DFT results

Mo1 P1 (P63/mmc, #194), NiAs-type before relaxation
functional: TPSS
remark: doubtful: it includes the strain energy of another functional's geometry
energy relative to the WC type structure: 51.75 meV/atom

WP (F-43m)
functional: DFT (r2SCAN)
remark: doubtful: it includes the strain energy of another functional's geometry
energy relative to the WC type structure: 966.6 meV/atom

N1 Nb1 (P63mc, #186)
functional: revPBE
remark: doubtful: it includes the strain energy of another functional's geometry
energy relative to the WC type structure: 359.4 meV/atom

N1 V1 (P63mc, #186)
functional: DFT (LDA)
remark: doubtful: it includes the strain energy of another functional's geometry
energy relative to the WC type structure: 466.9 meV/atom

WN (P63mc)
functional: DFT (r2SCAN)
remark: doubtful: it includes the strain energy of another functional's geometry
energy relative to the WC type structure: 86.37 meV/atom